Computed values

crystal, system, method, remark, result
Sr-doped polar orthorhombic HfO₂ (Pca2₁) with Sr on 3.12% of cation sites and charge-compensating vacancies on 1.56% of O sites, "(111) film at +2% biaxial strain, one quasi-random Hf31SrO63 cell, single domain, axis 1 the long one and 3 along the polarization as counted from fluorite", DFT (PBEsol), not checked against measurements, piezoelectric constant e33 -1.30 C/m²; piezoelectric constant e31 -2.23 C/m²; piezoelectric constant e32 -1.64 C/m²; piezoelectric constant e15 -0.45 C/m²; piezoelectric constant e24 0.56 C/m²
wurtzite-structure AlN containing 16.7 at.% magnesium and 16.7 at.% hafnium relative to total cations, "(0001) film at -2% biaxial strain, one quasi-random Al32Mg8Hf8N48 cell, single domain", DFT (PBEsol), not checked against measurements, "piezoelectric constant e33 1.81 C/m²; piezoelectric constant e31 -0.74 C/m²; piezoelectric constant e15 -0.46 C/m²; piezoelectric constant e31,f of a clamped film -1.58 C/m²"
Gd-doped polar orthorhombic HfO₂ (Pca2₁) with Gd on 12.5% of cation sites and charge-compensating vacancies on 3.12% of O sites, "(001) film at -2% biaxial strain, one quasi-random Hf28Gd4O62 cell, single domain, axis 1 the long one and 3 along the polarization as counted from fluorite", r2SCAN+rVV10, not checked against measurements; functionals disagree widely, piezoelectric constant e33 -0.51 C/m²
"Zr-doped polar orthorhombic (Pca2_1) HfO₂ with Zr on 25% of cation sites, the dopants filling adjacent cation planes normal to the polar phase's c axis in turn", "stress-free, Hf24Zr8O64 cell, single domain, axis 1 the long one and 3 along the polarization as counted from fluorite", r2SCAN meta-GGA, not checked against measurements, piezoelectric constant e33 -1.32 C/m²; piezoelectric constant e31 -1.84 C/m²; piezoelectric constant e32 -1.54 C/m²; piezoelectric constant e15 -0.29 C/m²; piezoelectric constant e24 0.66 C/m²
wurtzite AlN with In on 33.3% of the cation sites, "(0001) film at -3% biaxial strain, one quasi-random Al32In16N48 cell, single domain", DFT (PBEsol), not checked against measurements, "piezoelectric constant e33 0.86 C/m²; piezoelectric constant e31 -0.79 C/m²; piezoelectric constant e15 -0.59 C/m²; piezoelectric constant e31,f of a clamped film -1.03 C/m²"
wurtzite-phase GaN, "(0001) film at -3% biaxial strain, single domain", DFT-LDA, not checked against measurements, "piezoelectric constant e33 0.53 C/m²; piezoelectric constant e31 -0.75 C/m²; piezoelectric constant e15 -0.48 C/m²; piezoelectric constant e31,f of a clamped film -0.88 C/m²"
wurtzite-structure AlN containing 8.33 at.% boron and 8.33 at.% lutetium relative to total cations, "stress-free, one quasi-random Al40B4Lu4N48 cell, single domain", r2SCAN meta-GGA, not checked against measurements, "piezoelectric constant e33 1.54 C/m²; piezoelectric constant e31 -0.47 C/m²; piezoelectric constant e15 -0.24 C/m²; piezoelectric constant e31,f of a clamped film -1.01 C/m²"
wurtzite AlN doped with 8.33% B on the cation sites, "stress-free, one quasi-random Al44B4N48 cell, single domain", DFT-LDA, not checked against measurements, "piezoelectric constant e33 1.58 C/m²; piezoelectric constant e31 -0.63 C/m²; piezoelectric constant e15 -0.31 C/m²; piezoelectric constant e31,f of a clamped film -1.11 C/m²"
wurtzite-structure GaN containing 16.7 at.% calcium and 16.7 at.% hafnium relative to total cations, "stress-free, one quasi-random Ga32Ca8Hf8N48 cell, single domain", r2SCAN+rVV10, not checked against measurements, "piezoelectric constant e33 1.42 C/m²; piezoelectric constant e31 -0.59 C/m²; piezoelectric constant e15 -0.30 C/m²; piezoelectric constant e31,f of a clamped film -1.31 C/m²"
"Hf₀.₇₅Zr₀.₂₅O₂, polar orthorhombic Pca21 structure, O sublattice 1.56% vacant with no charge compensation", "stress-free, one quasi-random Hf24Zr8O63 cell, single domain, axis 1 the long one and 3 along the polarization as counted from fluorite", r2SCAN meta-GGA, not checked against measurements, piezoelectric constant e33 -1.47 C/m²; piezoelectric constant e31 -1.75 C/m²; piezoelectric constant e32 -1.53 C/m²; piezoelectric constant e15 -0.27 C/m²; piezoelectric constant e24 0.65 C/m²
wurtzite-structure AlN containing 16.7 at.% zinc and 16.7 at.% hafnium relative to total cations, "stress-free, one quasi-random Al32Zn8Hf8N48 cell, single domain", r2SCAN meta-GGA, not checked against measurements, "piezoelectric constant e33 2.03 C/m²; piezoelectric constant e31 -0.63 C/m²; piezoelectric constant e15 -0.28 C/m²; piezoelectric constant e31,f of a clamped film -1.55 C/m²"
wurtzite Al0.67Sc0.33N with Y on 16.7% of the cation sites, "stress-free, one quasi-random Al24Sc16Y8N48 cell, single domain", r2SCAN meta-GGA, not checked against measurements, "piezoelectric constant e33 2.81 C/m²; piezoelectric constant e31 -0.79 C/m²; piezoelectric constant e15 -0.23 C/m²; piezoelectric constant e31,f of a clamped film -2.89 C/m²"